Relaxed structures from a DFT study of Al on Zr's site next to F on O's site in HfZrO4 (Pc); polar orthorhombic phase, Hf and Zr in alternate (001) planes, on the O site with 2 Hf and 1 Zr at a mean 2.11 Å

They can include metastable forms, forms that only their symmetry keeps from distorting, and reference structures, such as a clean host or a free molecule. Many lattices were held, and may come from another functional. Learned potentials proposed many of the starting structures, and made any amorphous part.

A supercell with the defect (1 Al, 1 F, 24 Hf, 95 O and 23 Zr atoms, charge +1, net moment 1 μB), relaxed in HSE06:
144
Lattice="-5.2731 -10.1022 5.0861 -5.25 5.0511 -10.1482 5.2808 -5.0511 -10.1641" pbc="T T T"
Al -0.316 -0.985 -17.72
O -1.351 -4.833 -16.451
O -1.429 0.026 -16.511
F -0.675 -2.221 -15.829
Hf -2.428 -6.238 -15.21
Hf 0.255 -3.992 -15.163
Hf -2.537 -1.138 -15.161
O -3.794 -5.206 -13.962
O -1.197 0.175 -13.978
O -1.161 -4.897 -13.928
O -3.825 -0.156 -13.922
O -4.533 -7.866 -13.453
O -1.897 -7.256 -13.446
O 0.719 -2.88 -13.422
O -4.532 -2.849 -13.437
O -1.913 -2.19 -13.436
Zr -2.783 -8.936 -12.7
Zr -5.407 -6.236 -12.688
Zr -2.766 -3.869 -12.664
Zr 2.502 -3.851 -12.665
Zr -0.159 -1.193 -12.684
Zr -2.776 1.222 -12.65
Zr -0.14 -6.264 -12.647
O -4.194 -10.331 -11.569
O -1.445 -9.954 -11.414
O -4.04 -5.241 -11.398
O 1.239 -5.237 -11.391
O -1.411 -4.888 -11.386
O 3.862 -4.863 -11.39
O -4.058 -0.167 -11.374
O -1.417 0.173 -11.406
O -3.36 -7.944 -10.867
O -6.012 -7.307 -10.921
O -0.725 -7.273 -10.871
O -3.352 -2.834 -10.882
O 1.912 -2.842 -10.886
O -5.991 -2.204 -10.868
O -0.73 -2.2 -10.869
O -3.381 2.22 -10.85
Hf -2.465 -11.303 -10.169
Hf -5.088 -8.971 -10.193
Hf -5.116 1.203 -10.164
Hf 0.2 -8.926 -10.132
Hf -2.454 -6.254 -10.134
Hf 2.872 -6.216 -10.12
Hf -5.069 -3.873 -10.143
Hf 0.194 -3.874 -10.144
Hf -2.458 -1.155 -10.122
O -3.836 -10.295 -8.95
O -1.184 -9.931 -8.898
O -3.806 -5.217 -8.88
O 1.498 -5.226 -8.859
O -6.434 -4.882 -8.888
O -1.17 -4.88 -8.876
O 4.175 -4.903 -8.85
O -6.44 0.201 -8.859
O -1.168 0.177 -8.887
O -3.82 -0.007 -8.849
O -1.923 -12.283 -8.371
O -4.549 -7.926 -8.381
O 0.777 -7.893 -8.352
O 0.716 -2.881 -8.35
O -4.53 -2.825 -8.373
O -7.188 -7.224 -8.342
O -1.9 -7.244 -8.347
O -7.171 -2.17 -8.347
O -1.931 -2.16 -8.342
O -4.785 2.541 -8.32
O 3.507 -7.224 -8.234
Zr -0.145 -11.292 -7.607
Zr -2.788 -8.929 -7.636
Zr 2.497 -8.929 -7.597
Zr -5.399 -6.252 -7.605
Zr -0.143 -6.232 -7.591
Zr -8.042 -3.863 -7.607
Zr -2.771 -3.866 -7.601
Zr 2.503 -3.852 -7.591
Zr -5.412 -1.186 -7.589
Zr -0.127 -1.191 -7.63
Zr -2.716 1.184 -7.527
O -4.044 -10.282 -6.364
O -9.308 -5.22 -6.368
O 1.243 -10.258 -6.342
O -1.403 -9.909 -6.346
O -4.042 -5.234 -6.329
O 1.192 -5.22 -6.298
O -1.417 -4.868 -6.321
O -6.664 -4.85 -6.331
O -4.007 -0.22 -6.311
O -1.392 0.17 -6.333
O -0.722 -12.296 -5.824
O -3.349 -7.904 -5.817
O 1.957 -7.887 -5.8
O -5.993 -7.265 -5.814
O -0.701 -7.245 -5.793
O -3.344 -2.867 -5.793
O 1.917 -2.868 -5.796
O -8.619 -2.814 -5.844
O -5.97 -2.186 -5.794
O -0.712 -2.194 -5.809
O -3.394 2.167 -5.776
Hf 0.212 -13.978 -5.063
Hf -2.436 -11.272 -5.087
Hf -5.078 -8.925 -5.082
Hf 0.193 -8.921 -5.071
Hf -7.715 -6.196 -5.078
Hf -2.451 -6.234 -5.065
Hf -5.074 -3.882 -5.059
Hf 0.16 -3.86 -5.055
Hf -2.431 -1.209 -5.065
O -8.959 -5.069 -3.929
O -3.819 -10.28 -3.828
O -1.185 -9.923 -3.821
O -3.799 -5.223 -3.799
O -6.395 -4.916 -3.802
O -1.186 -4.879 -3.791
O -3.818 -0.188 -3.794
O -1.193 0.181 -3.807
O -1.932 -12.291 -3.3
O -4.579 -7.918 -3.289
O -7.293 -7.236 -3.267
O -1.928 -7.24 -3.271
O -4.548 -2.87 -3.255
O 0.708 -2.854 -3.272
O -1.922 -2.193 -3.294
Zr -2.789 -8.923 -2.537
Zr -5.419 -6.242 -2.516
Zr -0.164 -6.248 -2.511
Zr -2.785 -3.858 -2.516
Zr -0.154 -1.17 -2.54
O -4.043 -10.287 -1.266
O -1.42 -9.924 -1.257
O -4.073 -5.222 -1.245
O -1.423 -4.867 -1.23
O -6.036 -7.294 -0.754
O -0.757 -2.205 -0.771
O -3.375 -7.888 -0.742
O -3.343 -2.843 -0.68
Hf -2.452 -11.281 0.004
Hf -5.077 -8.929 0.011
Hf -2.463 -6.237 0.019
O -3.826 -10.271 1.246
O -3.826 -5.225 1.275
O -4.559 -7.905 1.773
